DFT results

orthorhombic NbWSi₄ (space group Amm2), biaxial ε_∥ = +2.4%, (010) plane by DFT-PBEsol (remark: doubtful) → strain-induced change in total energy 14.12 meV atom⁻¹
rhombohedral Cd₄MgTe₅ (space group R3m) by PET-MAD-S 1.6 (machine-learned potential) → volume per atom 34.9 A^3/atom